First-principles data

α-cristobalite SiO2(101) with 4.9 Q3 silanols (single Si-OH) per nm², reaction O-H* + GaEt3 → O-GaEt2* + C2H6 (first ligand exchange), 1.63 nm² supercell | transition-state theory on HSE06-D3(BJ)//r²SCAN+rVV10 (remark: r2SCAN+rVV10 missed its lab check on barriers) | log k (base 10, s⁻¹) referenced to the adsorbed state, T = 100 °C 3.8 | log k (base 10, s⁻¹) referenced to the adsorbed state, T = 200 °C 5.7 | log k (base 10, s⁻¹) referenced to the adsorbed state, T = 300 °C 7.0 | log k (base 10, s⁻¹) referenced to the adsorbed state, T = 400 °C 7.8